First-principles data

formula & case & functional & remark & ΔE$_{sol}$ for host + HF + NH$_3$ → N-doped host + H$_2$O [eV per N] \\
\hline
substrate-free HfO$_2$ film with a thickness of 6 cation layers, cut parallel to the (100) plane of the polar Pca21 crystal & polar axis c, 1×2 cell, bare, doped with 1 N for O and 1 F for O per 51 Å² cell, dopants in the middle layers & one-shot HSE06 on r2SCAN+rVV10 orbitals and geometries & not checked against measurements; the doped film is only metastable & 1.939 \\